Formula; Case; Functional; Remark; O 1s XPS binding energy shift (initial-state approximation) referenced to the mean of all O sites in the defect-free film [eV]; O 1s binding energy shift in the initial-state approximation, relative to the same atom without the defect [eV]
amorphous InGaZnO4 of low density (4.75 g/cm³); "O atom (neighbours Ga at 1.85 Å (which has 4 O), Ga at 1.89 Å (3 O), In at 2.21 Å (5 O), In at 2.58 Å (5 O); 3.02 Å from the defect) at interstitial H (charge -1; as H on metal; nearest metals Ga at 1.5 Å, Ga at 3.2 Å and In at 4.0 Å)"; r2SCAN; "not checked against measurements; a learned potential made the glass; usually not the lowest form at this charge; without the cell's charged background, about 0.2 eV higher per unit of positive charge; with the core hole its sign may differ"; 0.09; 0.82